First-principles data

## SrCaHgAs2 (Cmc21, orthorhombic), (100) surface, t_film = 8.7 Å
HSE06 results
calculated smallest valence-to-conduction band gap at the same k-point: 1.036 eV

## CaO2, (001)-oriented film, t ≈ 14 Å, outermost Ca atoms replaced with Ba
HLE16 results
calculated smallest valence-to-conduction band gap at the same k-point: 2.259 eV